Simulation summary

When the C-Mg pair (C_N–Mg_B) in h-boron nitride (at the measured lattice, charge +1, spin 1/2, about Cs symmetry, nucleus: B with 2 N at 1.42 to 1.45 Å and 1 C at 1.49 Å, 2.93 Å from the atom with the most spin, mean of 2 alike) is calculated with hybrid DFT (HSE06), the quadrupole coupling eQVzz/h of ¹¹B is 3.81 MHz, the field-gradient asymmetry η is 0.20, the net spin on the atom (in its Voronoi cell) is -0.003 electrons, the net s spin on the atom (in its PAW sphere) is 0.002 electrons and the net p spin on the atom (in its PAW sphere) is 0.005 electrons.
When Al on Si's site next to B on Si's site in 3C-SiC (F-43m) (3C polytype, charge -1, spin 1/2, about Cs symmetry, nucleus: B with 4 C at 1.69 to 1.86 Å, part of the defect, 1.69 Å from the atom with the most spin) is calculated with r2SCAN on HSE06 geometries, the quadrupole coupling eQVzz/h of ¹¹B is 1.06 MHz and the net spin on the atom (in its Voronoi cell) is 0.004 electrons.